Calculated properties

Compound; System; Theory; Remark; Dissociation energy at 0 K [eV]
gas-phase dissociation ZrCl3(dmae)⁻ → ZrCl3 + dmae⁻; dmae: 2-dimethylaminoethoxo; ωB97M-V//ωB97X-D3(BJ); not checked against measurements; 4.75
gas-phase dissociation WCl5(NEt2)⁻ → WCl5 + NEt2⁻; -; ωB97M-V//ωB97X-D3(BJ); "not checked against measurements; far from the other functionals"; 5.17
gas-phase dissociation SiCl2(PMe3)⁻ (in loosely held pieces) → SiCl2⁻ + PMe3; -; ωB97M-V//ωB97X-D3(BJ); not checked against measurements; 0.32